First-principles data

AgPSe in Pnma by DFT-PBEsol (remark: doubtful: the average over energy may be far from the value at the Fermi level itself, and can even change the other way) -> average DOS within approximately ±0.4 eV of the Fermi level 0.163 states/eV per atom
cesium scandium oxide CsScO$_2$ in R-3m by OFR2 -> enthalpy of formation -2.68 eV/atom